DFT results

ReTe2 (rhenium ditelluride) (Pa-3) / LDA (VWN) (remark: doubtful: it includes the strain energy of another functional's geometry) / energy relative to the trigonal prismatic (2H) structure: 1.79 meV/atom
3R-tantalum disulfide (R3m) / r2SCAN (remark: doubtful: it includes the strain energy of another functional's geometry) / energy relative to the trigonal prismatic (2H) structure: -2.44 meV/atom